Computed values

the gas-phase dissociative electron attachment e⁻ + Mo(NtBu)(NMe2)2 → Mo(NtBu)(NMe2) + NMe2⁻; ωB97M-V//ωB97X-D3(BJ) (remark: not checked against measurements; a ground state's spin is unsure); thermochemical reaction threshold ΔE(0 K) 2.65 eV
gas-phase electron-impact dissociative ionization TiOCl + e⁻ → Cl⁺ + TiO + 2e⁻; PBE0-D3(BJ)//ωB97X-D3(BJ) (remark: not checked against measurements); thermochemical reaction threshold ΔE(0 K) 17.49 eV
the gas-phase dissociative electron attachment e⁻ + Nb(NtBu) → Nb + NtBu⁻; ωB97M-V//ωB97X-D3(BJ) (remark: not checked against measurements; unsure, as CCSD(T) disagrees); thermochemical reaction threshold ΔE(0 K) 4.76 eV
gas-phase dissociative ionization e⁻ + VO(OiPr)2 → VO(OiPr)⁺ + OiPr + 2 e⁻; B2GP-PLYP-D3(BJ)//ωB97X-D3(BJ) (remark: not checked against measurements); thermochemical reaction threshold ΔE(0 K) 11.83 eV
the gas-phase ion-pair formation e⁻ + ClNO2 → NO2⁺ + Cl⁻ + e⁻; r2SCAN-D4//ωB97X-D3(BJ) (remark: not checked against measurements); thermochemical reaction threshold ΔE(0 K) 7.66 eV
gas-phase DI channel e⁻ + SbHBr → 2e⁻ + SbBr⁺ + H; r2SCAN-D4//ωB97X-D3(BJ) (remark: not checked against measurements); thermochemical reaction threshold ΔE(0 K) 10.77 eV
the gas-phase dissociative ionization e⁻ + SiCl2(NH2)2 → SiCl2(NH2)⁺ + NH2 + 2 e⁻; PBE0-D3(BJ)//ωB97X-D3(BJ) (remark: not checked against measurements); thermochemical reaction threshold ΔE(0 K) 11.64 eV
gas-phase dissociative ionization e⁻ + Ni(C2Me2)(CO)2 → Ni(CO)2⁺ + MeC≡CMe + 2 e⁻, C2Me2: 2-butyne; r2SCAN-D4//ωB97X-D3(BJ) (remark: not checked against measurements); thermochemical reaction threshold ΔE(0 K) 10.15 eV